Calculated properties

At the hybrid DFT (HSE06) level, SnPbMg₂Se₄ (space group #25) shows a calculated bandgap of 1.13 eV.
At the hybrid DFT (HSE06) level, ordered Rb₀.₅K₀.₅HI₂ (space group #97) (under uniaxial strain of +3% in the [100] direction, other dimensions fixed) shows a calculated bandgap of 4.63 eV.
At the r2SCANh level, C₁₂H₁₄N₄O₂ (space group #14) shows a calculated bandgap of 4.06 eV.
According to PBE0, Mo₂WS₂Se₂Te₂ (space group #156) ((0001) plane strained biaxially by -1%) has a calculated bandgap of 0.66 eV.
At the hybrid DFT (HSE06) level, WHg₂MgN₄ (space group #121) shows a calculated bandgap of 1.14 eV.
At the GW (G₀W₀@r2SCAN) level, C12H24N2S2 (space group P-1) shows a calculated bandgap of 4.58 eV.
According to GW (G₀W₀@r2SCAN), ordered Pb₂CdTe₀.₅S₀.₅Se₂ (space group #5) ((100) plane strained biaxially by +0.8%) has a calculated bandgap of 0.85 eV.
Experiment gives unstrained Nb3Ge (A15, Pm-3n) a band gap of 0 eV (a metal, no gap). According to hybrid DFT (HSE06), A15 Nb₃Ge ((111) plane strained biaxially by -1.5%) has a calculated bandgap of 0.00 eV.
At the WC level, Ca3In2O6 (space group I4/mmm) shows a calculated bandgap of 1.02 eV.
According to hybrid DFT (HSE06), Pd₅FeSb (space group #123) (-1.5% uniaxial strain parallel to [110]) has a calculated bandgap of 0.00 eV.
According to HSE06+D3(BJ), Mo2ReSnS8 (space group Pmm2) (Pmm2 order with 0% unlike pairs) has a calculated bandgap of 0.00 eV.
According to HSEsol, ordered Sr₀.₅Ca₀.₅PdAl₂Si (space group #5) has a calculated bandgap of 0.00 eV.
At the HSE06+D3(BJ) level, OCl₂ (space group #141) (at 0.5 gigapascals) shows a calculated bandgap of 2.74 eV.
At the hybrid DFT (HSE06) level, Zn₂SbTi₃O₈ (space group #166) (same cell size and shape as Zn₂SbNi₃O₈) shows a calculated bandgap of 0.00 eV.
According to DFT (r2SCAN), Y₂SbTe (space group #123) has a calculated bandgap of 0.00 eV.
According to vdW-DF3-opt2, PtSnS₄ (space group #115) (+3% uniaxial strain parallel to [001]) has a calculated bandgap of 1.31 eV.